Calculated properties

| crystal | symmetry | experimental value | functional | result |
|---|---|---|---|---|
| AlB2-type HfB₂ | P6/mmm, No. 191 | density = 11.19 g/cm³ (hexagonal, theoretical density), cohesive energy = 494 kcal/mol, or 7.14 eV per atom (derived from formation enthalpy at 298 K) | r2SCAN | D_calc 11.20 g/cm^3; energy relative to competing phases -273 meV per atom; atomisation energy per atom 7.34 eV per atom; density of states at the Fermi level 0.09 per eV per atom |
| Ba2ZnSe3 | Pnma | - | r²SCAN+rVV10 | D_calc 5.42 g/cm^3; energy relative to competing phases -17 meV per atom; atomisation energy per atom 4.26 eV per atom |